Computed values

We ran GAM on C10H12Cl2AuN4O2 in P-1 (remark: doubtful: a missing or small moment may come from starting with too little spin, or none) and found that its average DOS within approximately ±0.4 eV of the Fermi level is 0.089 states/eV per atom.

When WV2MoSe8 in Cm is calculated with DFT-r2SCAN, the average DOS within approximately ±0.4 eV of the Fermi level is 0.372 states/eV per atom.

We ran optPBE-vdW on Ga5AlN3Sb3 in Cm, no. 8 and found that its average DOS within approximately ±0.4 eV of the Fermi level is 0.216 states/eV per atom.

When ScICl in P1, no. 1 is calculated with r²SCAN+rVV10 (remark: doubtful: the average over energy may be far from the value at the Fermi level itself, and can even change the other way), the average DOS within approximately ±0.4 eV of the Fermi level is 0.581 states/eV per atom.

We ran DFT-PBEsol on HfSnS2Te2 in Imma, no. 74 (biaxially strained by +1.2% in the (001) plane) and found that its average DOS within approximately ±0.4 eV of the Fermi level is 0.335 states/eV per atom, its E_strain is 1.223 meV per atom and its mean in-plane stress (negative in compression) is 0.629 GPa.

When Sn2GeTeSe3 in P1 (P1 order with 46% unlike pairs) is calculated with DFT-PBEsol, the average DOS within approximately ±0.4 eV of the Fermi level is 0.348 states/eV per atom and the ΔE relative to the Cm configuration is -4.207 meV per atom.

We ran DFT (LDA) on Ti4ZrSe10 in P-3m1 and found that its average DOS within approximately ±0.4 eV of the Fermi level is 0.397 states/eV per atom.

When Ca4Hf3TiO11 in Pm, no. 6 (using the Sr4Hf3TiO11 cell parameters) is calculated with DFT-PBEsol, the average DOS within approximately ±0.4 eV of the Fermi level is 0.241 states/eV per atom.

We ran DFT-PBEsol on Ti6AlGa2N3 in C2/m, no. 12 and found that its average DOS within approximately ±0.4 eV of the Fermi level is 0.458 states/eV per atom, its Voigt–Reuss–Hill shear modulus is 105.7 GPa, its Hill Young's modulus E_H is 261.2 GPa, its polycrystalline Poisson's ratio ν (Hill average) is 0.236, its polycrystalline longitudinal sound velocity is 7.549 km/s and its transverse elastic wave velocity in the polycrystal is 4.438 km/s.

When In3NAs2 in P3m1, no. 156 (P = 1 GPa) is calculated with DFT-r2SCAN, the average DOS within approximately ±0.4 eV of the Fermi level is 0.104 states/eV per atom.

When ordered Ta0.5Nb0.5N in P-3m1, no. 164 is calculated with DFT-PBEsol, the average DOS within approximately ±0.4 eV of the Fermi level is 0.278 states/eV per atom.

We ran DFT-r2SCAN on Nb2Ir3Ru3 in P-3m1, no. 164 and found that its average DOS within approximately ±0.4 eV of the Fermi level is 0.928 states/eV per atom, its Voigt–Reuss–Hill shear modulus is 155.6 GPa, its Hill Young's modulus E_H is 399.8 GPa, its elastic tensor component C11 is 513.6 GPa, its elastic tensor component C12 is 211.5 GPa and its elastic tensor component C13 is 193.7 GPa.